Q: What does B3LYP-D4/C-PCM give for the second transition state in the aqueous oxidation of the Al-Sb bond of Al(OH)2(H2O)-SbH2 (a cluster model of AlSb) by H2O2 (3 further explicit waters, etchant at 1 mol/L, multistep oxidation; at this point: H transfer)?
A: The Al–Sb(leaving group) distance is 2.666 Å and the imaginary frequency magnitude is 403 cm-1.